{"formula": "Ta2NbB6", "sg": "R-3m", "xc": "DFT-PBEsol", "electronic density of states near the Fermi level (within about 0.2 eV) [states/eV per atom]": 0.327}